Simulation summary

## Co₈GeS₈ (space group Fm3̄m)
r2SCAN results
heat of formation: -0.33 eV per atom

## ScPmSiO₅ (space group Pbca)
r2SCAN results
ρ: 5.03 g/cm³
energy above the convex hull of competing phases: 23 meV per atom

## manganese zinc nitride Mn₅ZnN₂ (space group Cmmm)
r2SCAN results
ρ: 6.39 g/cm³
energy above the convex hull of competing phases: 10 meV per atom
atomization energy per atom: 3.81 eV per atom
DOS at the Fermi level: 0.46 per eV per atom

## Zn3Mo2N4 (space group P63mc)
r2SCAN results
heat of formation: -0.35 eV per atom